Computed values

Calculations on the (11-20) surface of In2PSb in R3m (8.9 Å film) with DFT (PBE) yield a specific surface energy of 0.35 J m⁻².